Calculated properties

Within r2SCAN+rVV10, the gold tin telluride AuSn4Te5 (space group No. 139) is found to have a width of the hyperbolic region of 0.00 eV and a mean interband ε″ (800–2500 nm) of 42.

Within r2SCAN meta-GGA, the copper nickel selenide CuNi3Se8 (space group No. 12) is found to have a width of the hyperbolic region of 0.00 eV and a mean interband ε″ (800–2500 nm) of 40.